Calculated properties

crystal	case	method	remark	result
clean NiAl(110) surface	reaction Ru(EtCp)2 → C14H17Ru* + H* (by C-H scission; Ru(EtCp)2 = bis(ethylcyclopentadienyl)ruthenium), 0.92 nm² cell, gas at 10 Pa	transition-state theory on rev-vdW-DF2//r²SCAN+rVV10	this method missed its lab check on sticking probabilities; assumes that the H is carried off; crowded by its periodic images	log10 of the net rate per site in s⁻¹ at 150 °C, ignoring competing reactions 0.4; log10 of the net rate per site in s⁻¹ at 250 °C, ignoring competing reactions 0.3; log10 of the net rate per site in s⁻¹ at 350 °C, ignoring competing reactions 0.2; log10 of the net rate per site in s⁻¹ at 450 °C, ignoring competing reactions 0.2
amorphous Al<sub>2</sub>O<sub>3</sub> with 7.2 OH/nm²	reaction O-H* + ZnEt2 → O-ZnEt* + C2H6 (ZnEt2 = diethylzinc) at a full inhibitor layer of (dimethylamino)trimethylsilane (bound by SiMe3(NMe2) + H* → SiC3H9* + C2H7N; 2.7 per nm²), less one molecule per cell,, 1.11 nm² cell, gas at 10 Pa	transition-state theory on rev-vdW-DF2//r²SCAN+rVV10	not checked against measurements; one patch of a glass that a learned potential made; the slab has a lower form; with estimated vibrations	log10 of the net rate per site in s⁻¹ at 150 °C, ignoring competing reactions 4.3; log10 of the net rate per site in s⁻¹ at 250 °C, ignoring competing reactions 3.9; log10 of the net rate per site in s⁻¹ at 350 °C, ignoring competing reactions 3.2
clean Cu(111) surface	reaction AlH3(NMe3) → AlH3* + NMe3* (AlH3(NMe3) = trihydrido(trimethylamine)aluminium) at a full inhibitor layer of aniline (bound by aniline → C6H6N* + ½ H2; 5.4 per nm²), 1.48 nm² cell, gas at 10 Pa	transition-state theory on r²SCAN+rVV10	not checked against measurements; a surface atom is drawn up, over an unknown barrier; an inhibitor lifts off the surface, over an unknown barrier; from a constrained structure, not a true saddle; includes a rearrangement of the surface; other bonds change too; the final products' energy is unknown; with estimated vibrations	log10 of the net rate per site in s⁻¹ at 150 °C, ignoring competing reactions -28.1; log10 of the net rate per site in s⁻¹ at 250 °C, ignoring competing reactions -22.7; log10 of the net rate per site in s⁻¹ at 350 °C, ignoring competing reactions -19.0
clean TiN(100) surface	reaction GaMe3 → GaMe2* + Me* (GaMe3 = trimethylgallium) at a full inhibitor layer of aniline (bound by aniline → C6H6N* + ½ H2; 4.5 per nm²), less one molecule per cell,, 1.78 nm² cell, gas at 10 Pa	transition-state theory on optB88-vdW//r²SCAN+rVV10	not checked against measurements; from a constrained structure, not a true saddle; the product can fall back, so it assumes a further step that takes 1 s; with estimated vibrations	log10 of the net rate per site in s⁻¹ at 150 °C, ignoring competing reactions -10.8; log10 of the net rate per site in s⁻¹ at 250 °C, ignoring competing reactions -11.6; log10 of the net rate per site in s⁻¹ at 350 °C, ignoring competing reactions -12.2
wurtzite-type CoO(0001) surface with a bridging OH coverage of 5.7 nm⁻² (model of the native oxide of Co)	reaction [C4H9S]* + Ru(tmm)(CO)3 → [C4H9S]Ru(tmm)(CO)2* + CO (Ru(tmm)(CO)3 = tricarbonyl(trimethylenemethane)ruthenium) at a full inhibitor layer of butanethiol (bound by BuSH + OH* → C4H9S* + H2O; 5.7 per nm²), 1.40 nm² cell, gas at 10 Pa	transition-state theory on rev-vdW-DF2//r²SCAN+rVV10	not checked against measurements; from a constrained structure, not a true saddle; the final products' energy is unknown; this method nearly closes the oxide's gap; with estimated vibrations	log10 of the net rate per site in s⁻¹ at 150 °C, ignoring competing reactions -77.6; log10 of the net rate per site in s⁻¹ at 250 °C, ignoring competing reactions -62.9; log10 of the net rate per site in s⁻¹ at 350 °C, ignoring competing reactions -52.9
amorphous HfO<sub>2</sub> with 6.7 OH/nm²	reaction C8H18O3P* + H2O → OctPO3H2 + OH* at a full inhibitor layer of octylphosphonic acid (bound by OctPO3H2 + OH* → PC8H17O3* + H* + H2O; 5.0 per nm²), 1.19 nm² cell, gas at 10 Pa	transition-state theory on ωB97M-V//r²SCAN+rVV10	r2SCAN+rVV10 missed its lab check on layers' densities and losses; a higher saddle may lie on the way; an unconfirmed saddle; one patch of a glass that a learned potential made; other bonds change too; the loss may only thin the layer; the top comes before the co-reactant splits; with estimated vibrations	log10 of the net rate per site in s⁻¹ at 150 °C, ignoring competing reactions -11.5; log10 of the net rate per site in s⁻¹ at 250 °C, ignoring competing reactions -7.4; log10 of the net rate per site in s⁻¹ at 350 °C, ignoring competing reactions -4.8; log10 of the net rate per site in s⁻¹ at 450 °C, ignoring competing reactions -3.3
bare C54 TiSi<sub>2</sub>(001) surface	reaction Ru(C6H6)(chd) → C12H13Ru* + H* (by C-H scission; Ru(C6H6)(chd) = (benzene)(1,3-cyclohexadiene)ruthenium), 1.57 nm² cell, gas at 10 Pa	transition-state theory on rev-vdW-DF2//r²SCAN+rVV10	this method missed its lab check on sticking probabilities; a higher saddle may lie on the way; assumes that the H is carried off; the adsorbed molecule has a nearly broken bond; the slab has a lower form	log10 of the net rate per site in s⁻¹ at 150 °C, ignoring competing reactions 4.2; log10 of the net rate per site in s⁻¹ at 250 °C, ignoring competing reactions 4.2; log10 of the net rate per site in s⁻¹ at 350 °C, ignoring competing reactions 4.1; log10 of the net rate per site in s⁻¹ at 450 °C, ignoring competing reactions 4.1
amorphous SiO<sub>2</sub> with 4.1 OH/nm²	reaction O-[C4H12NSi]* + Mo(NMe2)4 → O-Mo(NMe2)3* + [C4H12NSi]NMe2 (Mo(NMe2)4 = tetrakis(dimethylamido)molybdenum) at a full inhibitor layer of bis(dimethylamino)dimethylsilane (bound by SiMe2(NMe2)2 + H* → SiC4H12N* + C2H7N; 2.1 per nm²), less one molecule per cell,, 1.45 nm² cell, gas at 10 Pa	transition-state theory on optB88-vdW//r²SCAN+rVV10	not checked against measurements; an unconfirmed saddle; one patch of a glass that a learned potential made; the reference layer relaxed to a lower form; the slab has a lower form; with estimated vibrations	log10 of the net rate per site in s⁻¹ at 150 °C, ignoring competing reactions -17.0; log10 of the net rate per site in s⁻¹ at 250 °C, ignoring competing reactions -14.5; log10 of the net rate per site in s⁻¹ at 350 °C, ignoring competing reactions -12.7
amorphous Ta2O5 with 4.7 OH per nm²	reaction MoCl5 → MoCl4* + Cl* at a full inhibitor layer of butanethiol (bound by BuSH + OH* → C4H9S* + H2O; 3.1 per nm²), less one molecule per cell,, 1.27 nm² cell, gas at 10 Pa	transition-state theory on HSE06-D3(BJ)//r²SCAN+rVV10	not checked against measurements; from a constrained structure, not a true saddle; in the adsorbed product the ligand only bridges to the surface; no saddle was found; one patch of a glass that a learned potential made; other bonds change too; the inhibitors move aside, over an unknown barrier; the product can fall back, so it assumes a further step that takes 1 s; the slab has a lower form; with estimated vibrations	log10 of the net rate per site in s⁻¹ at 400 °C, ignoring competing reactions 3.4; log10 of the net rate per site in s⁻¹ at 550 °C, ignoring competing reactions 0.4
hydrogen-passivated Si<sub>0.5</sub>Ge<sub>0.5</sub>(100)-(2×1) surface with a single H on every dimer atom	reaction Si-H* + Ru(dmbd)(CO)3 → Si-Ru(CO)3(dmbd·H)* (Ru(dmbd)(CO)3 = tricarbonyl(2,3-dimethylbutadiene)ruthenium), 1.22 nm² cell, gas at 10 Pa	transition-state theory on HSE06-D3(BJ)//r²SCAN+rVV10	r2SCAN+rVV10 missed its lab check on sticking probabilities; one random arrangement of the alloy; the product can fall back, so it assumes a further step that takes 1 s; the saddle may be that of another motion; with estimated vibrations	log10 of the net rate per site in s⁻¹ at 150 °C, ignoring competing reactions -10.5; log10 of the net rate per site in s⁻¹ at 250 °C, ignoring competing reactions -9.5; log10 of the net rate per site in s⁻¹ at 350 °C, ignoring competing reactions -10.1; log10 of the net rate per site in s⁻¹ at 450 °C, ignoring competing reactions -10.6
clean Ru(0001) surface	reaction [C4H9S]* + HfCp2Me2 → Me* + [C4H9S]Hf(C5H5)2Me (HfCp2Me2 = bis(cyclopentadienyl)dimethylhafnium) at a full inhibitor layer of butanethiol (bound by BuSH → C4H9S* + ½ H2; 5.7 per nm²), 1.57 nm² cell, gas at 10 Pa	transition-state theory on r²SCAN+rVV10	not checked against measurements; an inhibitor lifts off the surface, over an unknown barrier; from a constrained structure, not a true saddle; the final products' energy is unknown; with estimated vibrations	log10 of the net rate per site in s⁻¹ at 150 °C, ignoring competing reactions -74.2; log10 of the net rate per site in s⁻¹ at 250 °C, ignoring competing reactions -60.6; log10 of the net rate per site in s⁻¹ at 350 °C, ignoring competing reactions -51.4
clean W(110) surface	reaction MoCl5 → MoCl4* + Cl* at a full inhibitor layer of CF3C2H4SH (bound by CF3C2H4SH → C3H4SF3* + ½ H2; 6.1 per nm²), 1.48 nm² cell, gas at 10 Pa	transition-state theory on optB88-vdW//r²SCAN+rVV10	not checked against measurements; an inhibitor lifts off the surface, over an unknown barrier; from a constrained structure, not a true saddle; includes a rearrangement of the surface; the final products' energy is unknown; the inhibitors move aside, over an unknown barrier; the top may be a constrained point on the way into the layer; with estimated vibrations	log10 of the net rate per site in s⁻¹ at 250 °C, ignoring competing reactions -34.3; log10 of the net rate per site in s⁻¹ at 400 °C, ignoring competing reactions -27.0; log10 of the net rate per site in s⁻¹ at 550 °C, ignoring competing reactions -22.3
hydroxylated monoclinic ZrO2(-111), with 4.5 bridging OH per nm², carrying the product of O-H* + MoO2(acac)2 → O-MoO2(acac)* + Hacac	reaction MoO2(acac)* + H2 → MoHO(OH)(acac)*, 1.33 nm² cell, gas at 10 Pa	transition-state theory on HSE06-D3(BJ)//r²SCAN+rVV10	not checked against measurements; the product can fall back, so it assumes a further step that takes 1 s; with estimated vibrations	log10 of the net rate per site in s⁻¹ at 150 °C, ignoring competing reactions -15.8; log10 of the net rate per site in s⁻¹ at 250 °C, ignoring competing reactions -14.9; log10 of the net rate per site in s⁻¹ at 350 °C, ignoring competing reactions -14.4; log10 of the net rate per site in s⁻¹ at 450 °C, ignoring competing reactions -14.0
H-terminated 4H-SiC(0001) (one H per surface Si atom)	reaction Si-H* + Mo(PhEt)2 → Si-Mo(PhEt)(PhEt·H)* (Mo(PhEt)2 = bis(ethylbenzene)molybdenum), 0.98 nm² cell, gas at 10 Pa	transition-state theory on r²SCAN+rVV10	this method missed its lab check on sticking probabilities; a higher saddle may lie on the way; a lower path may exist; a structure isn't fully relaxed; crowded by its periodic images; on the hexagonally stacked one of this polytype's two terraces; other bonds change too; the product can fall back, so it assumes a further step that takes 1 s; with estimated vibrations	log10 of the net rate per site in s⁻¹ at 150 °C, ignoring competing reactions -42.3; log10 of the net rate per site in s⁻¹ at 250 °C, ignoring competing reactions -36.8; log10 of the net rate per site in s⁻¹ at 350 °C, ignoring competing reactions -33.1; log10 of the net rate per site in s⁻¹ at 450 °C, ignoring competing reactions -30.4
clean Mo(110) surface	reaction Mo(CO)6 → Mo(CO)5* + CO* at a full inhibitor layer of N,N-dimethylaniline (bound by PhNMe2 → C8H10N* + ½ H2; 2.0 per nm²), less one molecule per cell,, 1.54 nm² cell, gas at 10 Pa	transition-state theory on r²SCAN+rVV10	not checked against measurements; an unconfirmed saddle; the product can fall back, so it assumes a further step that takes 1 s; with estimated vibrations	log10 of the net rate per site in s⁻¹ at 150 °C, ignoring competing reactions 3.6; log10 of the net rate per site in s⁻¹ at 250 °C, ignoring competing reactions 3.2; log10 of the net rate per site in s⁻¹ at 350 °C, ignoring competing reactions 2.9
bare Ir(111)	reaction HfCl4 → HfCl3* + Cl* at a full inhibitor layer of butanethiol (bound by BuSH → C4H9S* + ½ H2; 5.7 per nm²), less one molecule per cell,, 1.59 nm² cell, gas at 10 Pa	transition-state theory on optB88-vdW//r²SCAN+rVV10	not checked against measurements; the product can fall back, so it assumes a further step that takes 1 s; with estimated vibrations	log10 of the net rate per site in s⁻¹ at 150 °C, ignoring competing reactions -8.9; log10 of the net rate per site in s⁻¹ at 250 °C, ignoring competing reactions -9.6; log10 of the net rate per site in s⁻¹ at 350 °C, ignoring competing reactions -10.1